Calculations on an excess Ru atom in non-crystalline Y2O3 (charge state +4, averaged over the lowest-energy site in each cell) with DFT-r2SCAN (remark: this method missed its lab check; a learned potential made the glass) yield a shortest Ru–X distance (X = any atom) of 1.85 Å.
With DFT-r2SCAN, we obtain for an excess Ru atom in non-crystalline SnO2 (charge state 0, averaged over the lowest-energy site in each cell) (remark: this method missed its lab check; a learned potential made the glass; charge or spin leaves the guest in some cells) a shortest Ru–X distance (X = any atom) of 1.98 Å.
Calculations on an excess Ru atom in non-crystalline WO3 (charge state 0, averaged over the lowest-energy site in each cell) with DFT-r2SCAN (remark: this method missed its lab check; a learned potential made the glass; charge or spin leaves the guest in some cells) yield a shortest Ru–X distance (X = any atom) of 1.91 Å.